Compound	Space group	Method	Energy relative to the Pm ordering with 62% unlike pairs [meV atom⁻¹]
Al<sub>3</sub>SiCP<sub>2</sub>N	Cm	PBEsol	154.7